Cd2CuGeO4 (Cm), on the lattice of Mg2CuGeO4 / LDA (remark: doubtful: a control may not isolate what it is meant to, or may not be quite as described) / density of states within about 0.2 eV of the Fermi level: 0.097 states/eV per atom